{"compound": "C2H6N4O4PRb", "space_group": "Fdd2", "method": "r²SCAN+rVV10 and r²SCAN", "remark": "signs depend on the cell's orientation", "piezoelectric constant e15 [C/m2]": -0.08, "piezoelectric constant e24 [C/m2]": -0.06, "piezoelectric constant e31 [C/m2]": -0.01, "piezoelectric constant e32 [C/m2]": -0.08, "piezoelectric constant e33 [C/m2]": -0.11}
{"compound": "RbGeB3O7", "space_group": "Pna2_1", "method": "r²SCAN", "remark": "signs depend on the cell's orientation", "piezoelectric constant e15 [C/m2]": 0.06, "piezoelectric constant e24 [C/m2]": 0.10, "piezoelectric constant e31 [C/m2]": 0.04, "piezoelectric constant e32 [C/m2]": 0.09, "piezoelectric constant e33 [C/m2]": -0.14}
{"compound": "CuFe2InSe4 (copper iron indium selenide)", "space_group": "I-42m", "method": "r²SCAN+U and PBEsol+U", "remark": "signs depend on the cell's orientation", "piezoelectric constant e14 [C/m2]": 0.05, "piezoelectric constant e36 [C/m2]": 0.05}
{"compound": "GaAlS3 (gallium aluminum sulfide)", "space_group": "Cc", "method": "r²SCAN", "remark": "signs depend on the cell's orientation", "piezoelectric constant e31 [C/m2]": 0.09, "piezoelectric constant e32 [C/m2]": 0.20, "piezoelectric constant e33 [C/m2]": 0.05, "piezoelectric constant e35 [C/m2]": 0.11}
{"compound": "TaTeO5", "space_group": "P1", "method": "r²SCAN", "remark": "signs depend on the cell's orientation", "piezoelectric constant e21 [C/m2]": -0.01, "piezoelectric constant e22 [C/m2]": -1.22, "piezoelectric constant e23 [C/m2]": -1.08, "piezoelectric constant e24 [C/m2]": 0.53, "piezoelectric constant e25 [C/m2]": -0.47, "piezoelectric constant e26 [C/m2]": 0.38}
{"compound": "Al2TeS2", "space_group": "I4_1md", "method": "r²SCAN+rVV10 and r²SCAN", "remark": "signs depend on the cell's orientation", "piezoelectric constant e15 [C/m2]": -0.11, "piezoelectric constant e31 [C/m2]": -0.14, "piezoelectric constant e33 [C/m2]": 0.12}
{"compound": "Na(H3PO4)(HSO4)", "space_group": "P2_1", "method": "r²SCAN+rVV10 and r²SCAN", "remark": "signs depend on the cell's orientation", "piezoelectric constant e34 [C/m2]": 0.13, "piezoelectric constant e36 [C/m2]": -0.12}
{"compound": "Lu2(CN2)3", "space_group": "R32", "method": "r²SCAN", "remark": "signs depend on the cell's orientation", "piezoelectric constant e11 [C/m2]": 0.03, "piezoelectric constant e14 [C/m2]": 0.04}
{"compound": "Ba2MgZrS5 (barium magnesium zirconium sulfide)", "space_group": "Cmc2_1", "method": "r²SCAN+rVV10 and r²SCAN", "remark": "signs depend on the cell's orientation", "piezoelectric constant e15 [C/m2]": 0.19, "piezoelectric constant e24 [C/m2]": 0.06, "piezoelectric constant e31 [C/m2]": -0.10, "piezoelectric constant e32 [C/m2]": 0.20, "piezoelectric constant e33 [C/m2]": 0.52}
{"compound": "MgFeTi4O10", "space_group": "Amm2", "method": "r²SCAN+U and HSE06", "remark": "signs depend on the cell's orientation", "piezoelectric constant e15 [C/m2]": 0.22, "piezoelectric constant e24 [C/m2]": 0.01, "piezoelectric constant e31 [C/m2]": 0.12, "piezoelectric constant e32 [C/m2]": -0.08, "piezoelectric constant e33 [C/m2]": 0.07}
{"compound": "Mn2SiO3(OH)2·H2O", "space_group": "Pca21", "method": "r²SCAN+U+rVV10 and HSE06", "remark": "signs depend on the cell's orientation", "piezoelectric constant e15 [C/m2]": 0.28, "piezoelectric constant e24 [C/m2]": 0.06, "piezoelectric constant e31 [C/m2]": 0.39, "piezoelectric constant e32 [C/m2]": 0.30, "piezoelectric constant e33 [C/m2]": 0.28}
{"compound": "Li4Zn(NH2)6", "space_group": "C222_1", "method": "r²SCAN", "remark": "signs depend on the cell's orientation", "piezoelectric constant e14 [C/m2]": -0.02, "piezoelectric constant e25 [C/m2]": 0.03, "piezoelectric constant e36 [C/m2]": 0.00}
{"compound": "ZrNbO4F", "space_group": "P222_1", "method": "r²SCAN", "remark": "signs depend on the cell's orientation", "piezoelectric constant e14 [C/m2]": -0.07, "piezoelectric constant e25 [C/m2]": 0.03, "piezoelectric constant e36 [C/m2]": -0.08}
{"compound": "Lu4Zr3O12 (lutetium zirconium oxide)", "space_group": "P1", "method": "r²SCAN", "remark": "signs depend on the cell's orientation", "piezoelectric constant e21 [C/m2]": -0.01, "piezoelectric constant e22 [C/m2]": 0.23, "piezoelectric constant e23 [C/m2]": 0.42, "piezoelectric constant e24 [C/m2]": -0.12, "piezoelectric constant e25 [C/m2]": -0.22, "piezoelectric constant e26 [C/m2]": -0.21}
{"compound": "Y5Mo2O12 (yttrium molybdenum oxide)", "space_group": "Pmn2_1", "method": "r²SCAN+U and HSE06", "remark": "signs depend on the cell's orientation", "piezoelectric constant e15 [C/m2]": 0.01, "piezoelectric constant e24 [C/m2]": 0.01, "piezoelectric constant e31 [C/m2]": 0.27, "piezoelectric constant e32 [C/m2]": -0.13, "piezoelectric constant e33 [C/m2]": 0.23}
{"compound": "rhombohedral boron nitride", "method": "r²SCAN+rVV10 and r²SCAN", "remark": "signs depend on the cell's orientation", "piezoelectric constant e15 [C/m2]": 0.02, "piezoelectric constant e22 [C/m2]": -0.37, "piezoelectric constant e31 [C/m2]": 0.04, "piezoelectric constant e33 [C/m2]": -0.13}
{"compound": "RbAg3Cd(CN)6", "space_group": "P312", "method": "r²SCAN", "remark": "signs depend on the cell's orientation", "piezoelectric constant e14 [C/m2]": -0.04, "piezoelectric constant e22 [C/m2]": 0.06}
{"compound": "CuBe2GaTe4 (copper beryllium gallium telluride)", "space_group": "I-42m", "method": "r²SCAN+rVV10 and r²SCAN", "remark": "signs depend on the cell's orientation", "piezoelectric constant e14 [C/m2]": -0.17, "piezoelectric constant e36 [C/m2]": -0.10}
{"compound": "BaAg2GeSe3S", "space_group": "P1", "method": "r²SCAN+rVV10 and r²SCAN", "remark": "signs depend on the cell's orientation", "piezoelectric constant e11 [C/m2]": -0.15, "piezoelectric constant e12 [C/m2]": 0.00, "piezoelectric constant e13 [C/m2]": -0.04, "piezoelectric constant e14 [C/m2]": -0.04, "piezoelectric constant e15 [C/m2]": -0.02, "piezoelectric constant e16 [C/m2]": 0.07}
{"compound": "AgCd2InS4 (silver cadmium indium sulfide)", "space_group": "Cm", "method": "r²SCAN+rVV10 and r²SCAN", "remark": "signs depend on the cell's orientation", "piezoelectric constant e11 [C/m2]": 0.20, "piezoelectric constant e12 [C/m2]": -0.23, "piezoelectric constant e13 [C/m2]": -0.02, "piezoelectric constant e15 [C/m2]": 0.34, "piezoelectric constant e24 [C/m2]": -0.09, "piezoelectric constant e26 [C/m2]": -0.17}
{"compound": "IGZO", "space_group": "R3m", "method": "r²SCAN", "remark": "signs depend on the cell's orientation", "piezoelectric constant e15 [C/m2]": 0.24, "piezoelectric constant e22 [C/m2]": 0.20, "piezoelectric constant e31 [C/m2]": 0.27, "piezoelectric constant e33 [C/m2]": -0.66}
{"compound": "La2Se2S", "space_group": "Cmc2_1", "method": "r²SCAN+rVV10 and r²SCAN", "remark": "signs depend on the cell's orientation", "piezoelectric constant e15 [C/m2]": -0.10, "piezoelectric constant e24 [C/m2]": -0.05, "piezoelectric constant e31 [C/m2]": -0.37, "piezoelectric constant e32 [C/m2]": -0.02, "piezoelectric constant e33 [C/m2]": 0.37}
{"compound": "BaP2O6", "space_group": "P212121", "method": "r²SCAN", "remark": "signs depend on the cell's orientation", "piezoelectric constant e14 [C/m2]": 0.03, "piezoelectric constant e25 [C/m2]": 0.11, "piezoelectric constant e36 [C/m2]": 0.01}
{"compound": "orthorhombic lanthanum orthotantalate", "method": "r²SCAN", "remark": "signs depend on the cell's orientation", "piezoelectric constant e15 [C/m2]": 0.52, "piezoelectric constant e24 [C/m2]": 1.20, "piezoelectric constant e31 [C/m2]": 0.75, "piezoelectric constant e32 [C/m2]": -0.23, "piezoelectric constant e33 [C/m2]": -2.20}